Computed values

zirconium oxysulfide (ZrOS) [F$\bar{4}$3m] was studied in HSE, where its calculated band-gap energy equals 2.24 eV. CdI2-type magnesium bromide (-1% isotropic strain within the (0001) plane) was studied in GW (G₀W₀@PBE), where its calculated band-gap energy equals 6.54 eV. In the lab, unstrained MgBr2 (P-3m1) shows a band gap of 8.2 eV.